Calculated properties

According to DFT-r2SCAN, C₃Hf₄Nb₂P₃ [C2/c, monoclinic] has a plasma energy ħω_p of 3.23 eV, an rms band velocity at the Fermi level of 4.75 ×10⁵ m/s, an electrical resistivity times electron MFP of 23.0 ×10⁻¹⁶ Ω m², a lowest free-carrier plasma energy of 2.19 eV, an ω_p,max of 3.68 eV and a figure of merit ρλ along the optimal transport axis of 17.8 ×10⁻¹⁶ Ω m².
According to DFT-r2SCAN, Fe₂Zn [I4₁/amd, tetragonal] has a plasma energy ħω_p of 4.71 eV, an rms band velocity at the Fermi level of 5.03 ×10⁵ m/s, an electrical resistivity times electron MFP of 13.4 ×10⁻¹⁶ Ω m², a lowest free-carrier plasma energy of 4.18 eV, an ω_p,max of 4.95 eV and a figure of merit ρλ along the optimal transport axis of 12.5 ×10⁻¹⁶ Ω m².
At the DFT-r2SCAN level, Ba₂PdSn₄Zn₃ [P4̄m2, tetragonal] shows a plasma energy ħω_p of 4.48 eV, an rms band velocity at the Fermi level of 7.16 ×10⁵ m/s, an electrical resistivity times electron MFP of 19.3 ×10⁻¹⁶ Ω m², a lowest free-carrier plasma energy of 2.84 eV, an ω_p,max of 5.11 eV and a figure of merit ρλ along the optimal transport axis of 14.9 ×10⁻¹⁶ Ω m².
At the DFT-r2SCAN level, Mg3RuAg2In3 [P-62m] shows a plasma energy ħω_p of 4.40 eV, an rms band velocity at the Fermi level of 5.70 ×10⁵ m/s, an electrical resistivity times electron MFP of 16.0 ×10⁻¹⁶ Ω m², a lowest free-carrier plasma energy of 3.65 eV, an ω_p,max of 4.73 eV and a figure of merit ρλ along the optimal transport axis of 14.0 ×10⁻¹⁶ Ω m².
According to DFT-r2SCAN, CuNiS₂ [Cmc2₁, orthorhombic] has a plasma energy ħω_p of 0.45 eV, an rms band velocity at the Fermi level of 1.21 ×10⁵ m/s, an electrical resistivity times electron MFP of 317 ×10⁻¹⁶ Ω m², a lowest free-carrier plasma energy of 0.27 eV, an ω_p,max of 0.58 eV and a figure of merit ρλ along the optimal transport axis of 203 ×10⁻¹⁶ Ω m².
According to DFT-r2SCAN, Li2Tl [Cmcm] has a plasma energy ħω_p of 5.66 eV, an rms band velocity at the Fermi level of 9.20 ×10⁵ m/s, an electrical resistivity times electron MFP of 14.7 ×10⁻¹⁶ Ω m², a lowest free-carrier plasma energy of 4.62 eV, an ω_p,max of 6.57 eV and a figure of merit ρλ along the optimal transport axis of 11.4 ×10⁻¹⁶ Ω m².
At the DFT-r2SCAN level, CuMoTi₂ [P4/mmm, tetragonal] shows a plasma energy ħω_p of 4.74 eV, an rms band velocity at the Fermi level of 3.76 ×10⁵ m/s, an electrical resistivity times electron MFP of 8.60 ×10⁻¹⁶ Ω m², a lowest free-carrier plasma energy of 4.59 eV, an ω_p,max of 4.81 eV and a figure of merit ρλ along the optimal transport axis of 8.18 ×10⁻¹⁶ Ω m².
According to DFT-r2SCAN, AuNa₄Tl [Fmmm, orthorhombic] has a plasma energy ħω_p of 3.78 eV, an rms band velocity at the Fermi level of 6.96 ×10⁵ m/s, an electrical resistivity times electron MFP of 25.9 ×10⁻¹⁶ Ω m², a lowest free-carrier plasma energy of 2.97 eV, an ω_p,max of 4.73 eV and a figure of merit ρλ along the optimal transport axis of 18.3 ×10⁻¹⁶ Ω m².
According to DFT-r2SCAN, Mg₂NSb [P6₃/mmc, hexagonal] has a plasma energy ħω_p of 6.49 eV, an rms band velocity at the Fermi level of 16.9 ×10⁵ m/s, an electrical resistivity times electron MFP of 19.7 ×10⁻¹⁶ Ω m², a lowest free-carrier plasma energy of 0.11 eV, an ω_p,max of 7.95 eV and a figure of merit ρλ along the optimal transport axis of 13.2 ×10⁻¹⁶ Ω m².
According to DFT-r2SCAN, TaNbPd4 [Pmmm] has a plasma energy ħω_p of 5.57 eV, an rms band velocity at the Fermi level of 5.63 ×10⁵ m/s, an electrical resistivity times electron MFP of 9.40 ×10⁻¹⁶ Ω m², a lowest free-carrier plasma energy of 3.94 eV, an ω_p,max of 6.59 eV and a figure of merit ρλ along the optimal transport axis of 6.70 ×10⁻¹⁶ Ω m².
At the DFT-r2SCAN level, In₂Pd₂Zr [Pmmn, orthorhombic] shows a plasma energy ħω_p of 3.82 eV, an rms band velocity at the Fermi level of 5.21 ×10⁵ m/s, an electrical resistivity times electron MFP of 18.9 ×10⁻¹⁶ Ω m², a lowest free-carrier plasma energy of 1.99 eV, an ω_p,max of 4.71 eV and a figure of merit ρλ along the optimal transport axis of 12.9 ×10⁻¹⁶ Ω m².
At the DFT-r2SCAN level, Fe₂NbTa [P4/mmm, tetragonal] shows a plasma energy ħω_p of 5.22 eV, an rms band velocity at the Fermi level of 4.72 ×10⁵ m/s, an electrical resistivity times electron MFP of 9.04 ×10⁻¹⁶ Ω m², a lowest free-carrier plasma energy of 5.16 eV, an ω_p,max of 5.34 eV and a figure of merit ρλ along the optimal transport axis of 8.94 ×10⁻¹⁶ Ω m².
At the r²SCAN+rVV10 level, Ca₂RhSi [R3m, rhombohedral] shows a plasma energy ħω_p of 4.33 eV, an rms band velocity at the Fermi level of 5.36 ×10⁵ m/s, an electrical resistivity times electron MFP of 15.2 ×10⁻¹⁶ Ω m², a lowest free-carrier plasma energy of 2.91 eV, an ω_p,max of 4.90 eV and a figure of merit ρλ along the optimal transport axis of 12.5 ×10⁻¹⁶ Ω m².
At the r²SCAN+rVV10 level, La6P3Se2S [C2/m] shows a plasma energy ħω_p of 3.94 eV, an rms band velocity at the Fermi level of 6.50 ×10⁵ m/s, an electrical resistivity times electron MFP of 21.5 ×10⁻¹⁶ Ω m², a lowest free-carrier plasma energy of 3.77 eV, an ω_p,max of 4.07 eV and a figure of merit ρλ along the optimal transport axis of 20.6 ×10⁻¹⁶ Ω m².
At the DFT-r2SCAN level, GeRu [Pnma, orthorhombic] shows a plasma energy ħω_p of 3.29 eV, an rms band velocity at the Fermi level of 2.87 ×10⁵ m/s, an electrical resistivity times electron MFP of 14.1 ×10⁻¹⁶ Ω m², a lowest free-carrier plasma energy of 3.01 eV, an ω_p,max of 3.42 eV and a figure of merit ρλ along the optimal transport axis of 13.0 ×10⁻¹⁶ Ω m².
According to DFT-r2SCAN, NbFe2Ni8 [C2/m] has a plasma energy ħω_p of 2.87 eV, an rms band velocity at the Fermi level of 2.05 ×10⁵ m/s, an electrical resistivity times electron MFP of 14.8 ×10⁻¹⁶ Ω m², a lowest free-carrier plasma energy of 2.33 eV, an ω_p,max of 3.39 eV and a figure of merit ρλ along the optimal transport axis of 10.3 ×10⁻¹⁶ Ω m².
At the DFT-r2SCAN level, AgAl₆Ga₂ [C2/c, monoclinic] shows a plasma energy ħω_p of 5.70 eV, an rms band velocity at the Fermi level of 7.72 ×10⁵ m/s, an electrical resistivity times electron MFP of 12.6 ×10⁻¹⁶ Ω m², a lowest free-carrier plasma energy of 5.43 eV, an ω_p,max of 5.94 eV and a figure of merit ρλ along the optimal transport axis of 12.2 ×10⁻¹⁶ Ω m².
At the DFT-r2SCAN level, LaNi₃Zn₉ [C2/m, monoclinic] shows a plasma energy ħω_p of 3.86 eV, an rms band velocity at the Fermi level of 4.24 ×10⁵ m/s, an electrical resistivity times electron MFP of 15.0 ×10⁻¹⁶ Ω m², a lowest free-carrier plasma energy of 3.55 eV, an ω_p,max of 4.13 eV and a figure of merit ρλ along the optimal transport axis of 13.7 ×10⁻¹⁶ Ω m².
At the r²SCAN+rVV10 level, La₅Sb₄Te [Immm, orthorhombic] shows a plasma energy ħω_p of 2.70 eV, an rms band velocity at the Fermi level of 6.15 ×10⁵ m/s, an electrical resistivity times electron MFP of 42.5 ×10⁻¹⁶ Ω m², a lowest free-carrier plasma energy of 2.52 eV, an ω_p,max of 2.88 eV and a figure of merit ρλ along the optimal transport axis of 37.4 ×10⁻¹⁶ Ω m².
According to DFT-r2SCAN, NbPRu [Pnma, orthorhombic] has a plasma energy ħω_p of 1.94 eV, an rms band velocity at the Fermi level of 3.07 ×10⁵ m/s, an electrical resistivity times electron MFP of 41.5 ×10⁻¹⁶ Ω m², a lowest free-carrier plasma energy of 1.51 eV, an ω_p,max of 2.13 eV and a figure of merit ρλ along the optimal transport axis of 32.4 ×10⁻¹⁶ Ω m².
At the DFT-r2SCAN level, Au₂PdZn [P4/mmm, tetragonal] shows a plasma energy ħω_p of 5.09 eV, an rms band velocity at the Fermi level of 9.37 ×10⁵ m/s, an electrical resistivity times electron MFP of 19.0 ×10⁻¹⁶ Ω m², a lowest free-carrier plasma energy of 3.92 eV, an ω_p,max of 5.58 eV and a figure of merit ρλ along the optimal transport axis of 16.0 ×10⁻¹⁶ Ω m².
At the r²SCAN+rVV10 level, Ba₃BrTe₂ [C2/m, monoclinic] shows a plasma energy ħω_p of 3.06 eV, an rms band velocity at the Fermi level of 6.53 ×10⁵ m/s, an electrical resistivity times electron MFP of 35.0 ×10⁻¹⁶ Ω m², a lowest free-carrier plasma energy of 2.90 eV, an ω_p,max of 3.14 eV and a figure of merit ρλ along the optimal transport axis of 33.6 ×10⁻¹⁶ Ω m².
According to DFT-r2SCAN, Hf₅Ni₂Pt [Ibam, orthorhombic] has a plasma energy ħω_p of 2.24 eV, an rms band velocity at the Fermi level of 1.89 ×10⁵ m/s, an electrical resistivity times electron MFP of 19.9 ×10⁻¹⁶ Ω m², a lowest free-carrier plasma energy of 1.50 eV, an ω_p,max of 2.56 eV and a figure of merit ρλ along the optimal transport axis of 15.9 ×10⁻¹⁶ Ω m².
According to DFT-r2SCAN, PTa [P6̄m2, hexagonal] has a plasma energy ħω_p of 2.17 eV, an rms band velocity at the Fermi level of 4.44 ×10⁵ m/s, an electrical resistivity times electron MFP of 50.8 ×10⁻¹⁶ Ω m², a lowest free-carrier plasma energy of 1.94 eV, an ω_p,max of 2.56 eV and a figure of merit ρλ along the optimal transport axis of 37.7 ×10⁻¹⁶ Ω m².